First-principles data

formula	space group	system	functional	result
Sn₂Si₄As₃P₃	-	freestanding sheet	DFT (r2SCAN)	ionization potential 5.77 eV
AgSrSeBr	No. 129	-	DFT (PBE)	hole mass (harmonic mean over directions) 0.548 m_e